Calculated properties

MgGdAg [No. 189] / BEEF-vdW (remark: not the ground state) / net magnetization 2.47 μ_B/atom